First-principles data

| compound | symmetry | case | experiment | functional | result |
|---|---|---|---|---|---|
| cubic BaMoO3 | - | +3% biaxial strain in (110), no Poisson relaxation | - | PBEsol | softest optical mode frequency at q = 0 (negative if unstable) 108.3 cm-1 |
| w-boron nitride | - | uniaxially strained by +1% along [0001] | unstrained BN (zincblende, F-43m): electronic permittivity 4.5 | PBE+D3(BJ) | softest optical mode frequency at q = 0 (negative if unstable) 471.9 cm-1; average high-frequency dielectric constant 4.624 |
| CdHgBe2S4 | P3m1 | - | - | PET-OMat-S (machine-learned potential) | softest optical mode frequency at q = 0 (negative if unstable) 27.45 cm-1 |
| CaCo2ZrO6 | No. 123 | - | - | SevenNet-0 (machine-learned potential) | softest optical mode frequency at q = 0 (negative if unstable) -238.1 cm-1 |
| CuAu-I ordered InGaAs2 | - | +0.8% equibiaxial strain in (001) | - | CHGNet 0.3.0 (machine-learned potential) | softest optical mode frequency at q = 0 (negative if unstable) 51.56 cm-1 |
| BaSnO2F2 | No. 160 | - | - | SevenNet-0 (machine-learned potential) | softest optical mode frequency at q = 0 (negative if unstable) 64.04 cm-1 |
| Cd5Zn3Se8 | No. 8 | - | - | Stillinger-Weber (force field) | softest optical mode frequency at q = 0 (negative if unstable) 50.60 cm-1 |
| hafnium silicon telluride (HfSiTe) | - | 2D slab, both in-plane lattice constants changed by +0.5% | - | PBEsol | softest optical mode frequency at q = 0 (negative if unstable) 59.45 cm-1 |
| LiNa2CuTe2 | P-6m2 | - | - | PBEsol | softest optical mode frequency at q = 0 (negative if unstable) 48.66 cm-1 |
| GeSi3C4 | P3m1 | - | - | PET-OMAD-S (machine-learned potential) | softest optical mode frequency at q = 0 (negative if unstable) 143.7 cm-1 |
| Na3MgYSe4 | No. 215 | - | - | PBE | softest optical mode frequency at q = 0 (negative if unstable) 34.25 cm-1 |
| Al2CS | No. 160 | uniaxially strained by +1% along [1-100] | - | PBEsol | softest optical mode frequency at q = 0 (negative if unstable) 141.9 cm-1 |